Compound  Symmetry  Case  Method  Remark  Result
C  Fd-3m  B on C's site next to Si on C's site  r2SCAN  -  E(d = 2.52 Å) − E(nearest pair) for q = -1 (lowest found) -1.40 eV; E(d = 2.95 Å) − E(nearest pair) for q = -1 (lowest found) -1.36 eV; E(d = 3.56 Å) − E(nearest pair) for q = -1 (lowest found) -1.28 eV
cinnabar (HgS)  P3221  (10-12) surface, ending in S over Hg, from the bulk band edges  HSE06  -  CBM depth below vacuum 4.24 eV
AlMo4S8  F-43m  (311) facet, terminated by S over S, Al (out of AlMo) and 2 Mo, from the bulk band edges  r2SCAN  -  CBM depth below vacuum 5.11 eV
NiFeSe2  P-4m2  -  r2SCAN+rVV10  -  heat of formation -0.34 eV per atom
SrSiN2  P21/c  interstitial Sr  r2SCAN with HSE06 band edges  further charges may be stable  zero-phonon line for hole capture in charge state +1 3.08 eV; relaxation energy for hole capture in charge state +1 0.95 eV; luminescence band maximum for radiative capture of a hole by the defect with charge +1 2.13 eV; emission FWHM at room temperature for hole capture in charge state +1 0.57 eV
Sr3Tl5  Cmcm  (111) surface, ending in Sr over Sr and 2 Tl  r2SCAN  -  electron work function 2.95 eV
Sr2Zr7O16  R-3  Cl_O defect, Wyckoff site 18f, x = 0.01, y = 0.28, z = 0.96, optimal growth conditions for forming this defect  r2SCAN with HSE06 band edges  -  defect formation energy ΔH_D,q (q = +1, E_F = E_V) -1.81 eV; defect formation energy ΔH_D,q (q = -1, E_F = E_V) 7.12 eV
10H-ZnS  -  O_S defect, Wyckoff position 2b at (1/3, 2/3, 0.18), growth conditions that minimize the defect formation energy  r2SCAN with HSE06 band edges  -  defect formation energy with E_F halfway between the VBM and CBM 0.66 eV
alpha-Si3N4  P31c  P on Si's site, site 6c at 0.09 0.83 0.29  HSE06  -  (+/−) thermodynamic transition level above the valence band edge 4.28 eV; (+/−) thermodynamic transition level below the conduction band edge 1.86 eV
alpha-Ca(BH4)2  Fddd  (111) facet, terminated by a half-occupied layer of H over H, from the bulk band edges  HSE06  -  CBM depth below vacuum 2.09 eV
Ca4AsPO  I4mm  V_P defect  r2SCAN with HSE06 band edges  further charges may be stable  zero-phonon line for hole capture in charge state +1 1.02 eV; relaxation energy for hole capture in charge state +1 0.51 eV; average phonon energy for hole capture in charge state +1 30 meV; lower-bound Huang-Rhys factor for capture of a hole by the defect with charge +1 17.3; classical hole capture barrier from the configuration coordinate diagram (initial charge +1) 0.13 eV; luminescence band maximum for radiative capture of a hole by the defect with charge +1 0.51 eV
BaTa2O3(PO4)2  R-3m  (11-20) facet, terminated by a half-occupied layer of O over BaTa2O5P2  r2SCAN  -  E − E_VBM of occupied surface states 0.36 eV; mean tensile surface stress (τ_11 + τ_22)/2 1.9 N/m